Calculated properties

C12H18Cl2N2PdS [P-1] by r²SCAN+rVV10 -> minimum hydrogen–carbon bond distance d_min 1.08 Å, minimum nitrogen–carbon bond distance d_min 1.32 Å, minimum carbon–sulfur bond distance d_min 1.81 Å, minimum nitrogen–palladium bond distance d_min 2.11 Å, minimum palladium–chlorine bond distance d_min 2.31 Å
Pt5GeSi [P4/mmm] by r2SCAN -> minimum platinum–silicon bond distance d_min 2.44 Å, minimum platinum–germanium bond distance d_min 2.77 Å
BaHTe [R3m] by r²SCAN+rVV10 -> closest H–H contact distance 0.76 Å, minimum barium–hydrogen bond distance d_min 2.83 Å, minimum hydrogen–tellurium bond distance d_min 3.29 Å, minimum barium–tellurium bond distance d_min 3.49 Å
Sn3AlZr5 [P63/mcm] by r2SCAN -> minimum zirconium–aluminum bond distance d_min 2.77 Å, closest Zr–Zr contact distance 2.95 Å, minimum zirconium–tin bond distance d_min 2.99 Å
HgIr2O6 [C2/m] by r2SCAN -> minimum iridium–oxygen bond distance d_min 1.93 Å, minimum mercury–oxygen bond distance d_min 2.23 Å
Ru2HfAl [P4/mmm] by r2SCAN -> minimum ruthenium–aluminum bond distance d_min 2.70 Å, minimum ruthenium–hafnium bond distance d_min 2.70 Å
Na3Tl3VBr8 [R-3m] by r²SCAN+U+rVV10 -> minimum vanadium–bromine bond distance d_min 2.70 Å, minimum sodium–bromine bond distance d_min 2.93 Å, minimum thallium–bromine bond distance d_min 3.28 Å
C12H14BrNO2 [P21] by r²SCAN+rVV10 -> minimum hydrogen–oxygen bond distance d_min 0.98 Å, minimum carbon–hydrogen bond distance d_min 1.08 Å, minimum carbon–oxygen bond distance d_min 1.22 Å, closest C–C contact distance 1.38 Å, minimum carbon–nitrogen bond distance d_min 1.40 Å, minimum carbon–bromine bond distance d_min 1.90 Å
Pd2CoS4 [Imma] by r2SCAN -> minimum cobalt–sulfur bond distance d_min 2.25 Å, minimum palladium–sulfur bond distance d_min 2.32 Å
MnTlNa2I6 [R3] by r²SCAN+U+rVV10 -> minimum manganese–iodine bond distance d_min 2.88 Å, minimum sodium–iodine bond distance d_min 3.12 Å, minimum thallium–iodine bond distance d_min 3.15 Å
VCuBi2O7 [P-1] by r²SCAN+U -> minimum vanadium–oxygen bond distance d_min 1.68 Å, minimum copper–oxygen bond distance d_min 1.82 Å, minimum bismuth–oxygen bond distance d_min 2.28 Å
Al4ZnCu [I41/amd] by r2SCAN -> minimum copper–aluminum bond distance d_min 2.49 Å, minimum zinc–aluminum bond distance d_min 2.55 Å
CoFe(PO4)2 [P1] by r²SCAN+U -> minimum phosphorus–oxygen bond distance d_min 1.51 Å, minimum cobalt–oxygen bond distance d_min 1.87 Å, minimum iron–oxygen bond distance d_min 1.90 Å
Ti4VPd [C2/m] by r2SCAN -> minimum titanium–vanadium bond distance d_min 2.73 Å, minimum titanium–palladium bond distance d_min 2.75 Å
YBaS2F [P4/mmm] by r²SCAN+rVV10 -> minimum yttrium–fluorine bond distance d_min 2.16 Å, minimum yttrium–sulfur bond distance d_min 2.66 Å, minimum barium–sulfur bond distance d_min 3.43 Å
RaCl2·2H2O [P21/c] by r2SCAN -> minimum oxygen–hydrogen bond distance d_min 0.97 Å, minimum hydrogen–chlorine bond distance d_min 2.15 Å, minimum radium–oxygen bond distance d_min 2.92 Å